First-principles data

[DFT (PBEsol)] NbZrAl4 (F-43m): formation energy per atom = -0.4 eV atom⁻¹
[DFT (PBEsol)] Ga₄In₄As₆BiSb (Pm, no. 6): formation energy per atom = -0.1 eV atom⁻¹